First-principles data

According to GGA-PBEsol, trigonal AlHSiSr in P3m1 (under biaxial strain of -1.5% in the (0001) plane) has a strain normal to the (0001) plane of 1.281 %. At the r²SCAN level, hexagonal ordered Si0.5Sn0.5 in P-6m2 (under biaxial strain of +2.25% in the (0001) plane) shows a strain normal to the (0001) plane of -0.627 %. At the GGA-PBEsol level, shandite-type Ni3S2Sn2 (under biaxial strain of +1.5% in the (0001) plane) shows a strain normal to the (0001) plane of -0.941 %. At the GGA-PBEsol level, rhombohedral BInPSb in R3m (under biaxial strain of +3% in the (0001) plane) shows a strain normal to the (0001) plane of -1.143 %. According to r²SCAN, rhombohedral CNNaO in R3m (under biaxial strain of +1.2% in the (0001) plane) has a strain normal to the (0001) plane of -0.532 %. At the r²SCAN level, trigonal Sb2SrZn2 in P-3m1 (under biaxial strain of +3% in the (0001) plane) shows a strain normal to the (0001) plane of -2.058 %. At the GGA-PBEsol level, OZn (under biaxial strain of +2% in the (0001) plane) shows a strain normal to the (0001) plane of -2.140 %. At the GGA-PBEsol level, YGaN2 in P3m1 (-3% biaxial strain in the (0001) plane) shows a strain normal to the (0001) plane of 3.241 %.